Calculated properties

The (010) facet of Ni₂GeSi [Pmn2₁, #31] (10.5 Å film) was studied in DFT (LDA), where its average DOS within approximately ±0.2 eV of the Fermi level equals 0.429 states/eV per atom. A (10-10) film of NbN (about 8 Å thick, with Hf for the outermost Nb) was studied in DFT (LDA), where its average DOS within approximately ±0.2 eV of the Fermi level equals 0.411 states/eV per atom. The (010) surface of ZrTiSi2 [Pmc21] (5.1 Å film) was studied in DFT-PBE, where its average DOS within approximately ±0.2 eV of the Fermi level equals 1.185 states/eV per atom. Within DFT-PBE, the (001) facet of rutile tungsten dioxide (4.1 Å film) is found to have an average DOS within approximately ±0.2 eV of the Fermi level of 0.289 states/eV per atom. Within DFT-PBEsol, the (10-10) surface of Zr2NbN3 [P-3m1] (5.5 Å film) is found to have an average DOS within approximately ±0.2 eV of the Fermi level of 0.657 states/eV per atom. A (10-10) film of zinc (about 12 Å thick) was studied in DFT-PBE, where its average DOS within approximately ±0.2 eV of the Fermi level equals 0.276 states/eV per atom. Within DFT (r2SCAN), the (010) facet of Pd₂SiGe [Pmc2₁, #26] (12.3 Å film) is found to have an average DOS within approximately ±0.2 eV of the Fermi level of 0.412 states/eV per atom. The (111) facet of face-centered cubic silver (4.8 Å film) was studied in SCC-DFTB (tight binding), where its average DOS within approximately ±0.2 eV of the Fermi level equals 0.346 states/eV per atom. The (100) facet of RuCoSi₂ [P2₁, #4] (13.8 Å film) was studied in DFT (LDA), where its average DOS within approximately ±0.2 eV of the Fermi level equals 0.593 states/eV per atom, its near-E_F spin polarization equals -7.09 % and its highest spin magnetic moment among all atomic sites equals 0.456 μ_B. Within r²SCAN+rVV10, LaNiZn [P-62m] is found to have an average DOS within approximately ±0.2 eV of the Fermi level of 0.693 states/eV per atom. Within DFT-PBEsol, the (100) facet of LiLaBi₂ [P4/nmm, #129] (9.1 Å film) is found to have an average DOS within approximately ±0.2 eV of the Fermi level of 0.446 states/eV per atom. The (110) surface of MnNiAl2 [P4/mmm] (9.9 Å film) was studied in DFT (r2SCAN), where its average DOS within approximately ±0.2 eV of the Fermi level equals 0.500 states/eV per atom, its near-E_F spin polarization equals -30.19 % and its highest spin magnetic moment among all atomic sites equals 3.776 μ_B. Within PW91, Zr₂N [P4₂/mnm, #136] is found to have an average DOS within approximately ±0.2 eV of the Fermi level of 0.515 states/eV per atom. Within DFT-PBEsol, the (0001) surface of WPb2 [P6222] (5.0 Å film) is found to have an average DOS within approximately ±0.2 eV of the Fermi level of 0.984 states/eV per atom. The (110) facet of NiIn₄ [Ccce, #68] (5.4 Å film) was studied in DFT-PBEsol (remark: doubtful), where its average DOS within approximately ±0.2 eV of the Fermi level equals 0.579 states/eV per atom. The (110) facet of fcc gold (13.0 Å film) was studied in PW91, where its average DOS within approximately ±0.2 eV of the Fermi level equals 0.274 states/eV per atom. Within DFT-PBE, chromium tantalate [Cmmm, #65] is found to have an average DOS within approximately ±0.2 eV of the Fermi level of 0.103 states/eV per atom, a near-E_F spin polarization of 99.16 % and a highest spin magnetic moment among all atomic sites of 2.732 μ_B. The (110) surface of Co2Cu2Al [Imm2] (6.2 Å film) was studied in rVV10, where its average DOS within approximately ±0.2 eV of the Fermi level equals 0.781 states/eV per atom, its near-E_F spin polarization equals -46.82 % and its highest spin magnetic moment among all atomic sites equals 1.556 μ_B. The (001) facet of HfZr₂N₃ [Immm, #71] (9.6 Å film) was studied in vdW-DF-cx, where its average DOS within approximately ±0.2 eV of the Fermi level equals 0.346 states/eV per atom. Within revPBE, the (111) facet of beta-cobalt (16.0 Å film) is found to have an average DOS within approximately ±0.2 eV of the Fermi level of 0.986 states/eV per atom, a near-E_F spin polarization of -69.62 % and a highest spin magnetic moment among all atomic sites of 1.707 μ_B. Within DFT-PBE, the (11-20) facet of FeCoSi₄ [R-3m, #166] (3.8 Å film) (remark: doubtful) is found to have an average DOS within approximately ±0.2 eV of the Fermi level of 0.782 states/eV per atom. The (100) facet of MgSc₂Ga₂ [P4/mbm, #127] (7.2 Å film) was studied in DFT (LDA), where its average DOS within approximately ±0.2 eV of the Fermi level equals 0.975 states/eV per atom. The (11-20) facet of gamma-molybdenum monocarbide [P-6m2, #187] (5.8 Å film) was studied in DFT-PBE, where its average DOS within approximately ±0.2 eV of the Fermi level equals 0.552 states/eV per atom. PtNiSi₂ [Pmc2₁, #26] was studied in r²SCAN+SOC, where its average DOS within approximately ±0.2 eV of the Fermi level equals 0.231 states/eV per atom. Within DFT (LDA), the (10-10) facet of anti-CdI2-type dititanium oxide [P-3m1, #164] (10.3 Å film) is found to have an average DOS within approximately ±0.2 eV of the Fermi level of 1.225 states/eV per atom. Within DFT (r2SCAN), TaSTe [R3m, #160] is found to have an average DOS within approximately ±0.2 eV of the Fermi level of 0.925 states/eV per atom and a mean carrier speed at the Fermi energy of 2.245 10⁵ m/s. The (100) facet of tetragonal cesium superoxide (11.2 Å film) was studied in PBE+D3, where its average DOS within approximately ±0.2 eV of the Fermi level equals 2.303 states/eV per atom. Within DFT-PBE, the (100) facet of TiTaSiGe [Pmmn, #59] (3.6 Å film) is found to have an average DOS within approximately ±0.2 eV of the Fermi level of 0.806 states/eV per atom. Within DFT (r2SCAN), the (110) facet of Mg₂AgZn [Fm-3m, #225] (11.7 Å film) (remark: doubtful) is found to have an average DOS within approximately ±0.2 eV of the Fermi level of 0.301 states/eV per atom. The (110) surface of WGeSi [I4mm] (11.5 Å film) was studied in rev-vdW-DF2, where its average DOS within approximately ±0.2 eV of the Fermi level equals 0.586 states/eV per atom. The (100) surface of Ag2CuSn [Pmmn] (4.7 Å film) was studied in DFT-PBE (remark: doubtful), where its average DOS within approximately ±0.2 eV of the Fermi level equals 0.406 states/eV per atom. Within PBE+D3(BJ), AgAl [R-3m] is found to have an average DOS within approximately ±0.2 eV of the Fermi level of 0.317 states/eV per atom and a mean carrier speed at the Fermi energy of 10.18 10⁵ m/s.